DFT (PBEsol) predicts that antimony replacing germanium (Sb_Ge) (site 1 of 5) in monoclinic Sn3Si5C3Ge5 (space group Pm, monoclinic) (1 in 10) has a substitution energy E_sub of 1.05 eV. DFT (PBEsol) predicts that neutral gallium on the copper site (Ga_Cu) in tetragonal CuCd2GaTe4 (space group I-42m, tetragonal) (32-atom cell, from the pure elements) (remark: doubtful) has a ΔEf of 1.00 eV. DFT (r2SCAN) predicts that the (100) surface of CdZn2S3 (space group Imm2) (3.9 Å film) has a CBM depth below vacuum of 3.33 eV. PET-OMat-S (machine-learned potential) predicts that sulfur replacing tellurium (S_Te) in tetragonal PdTeI (space group P42/mmc, tetragonal) (1 in 8) has a substitution energy E_sub of 0.49 eV.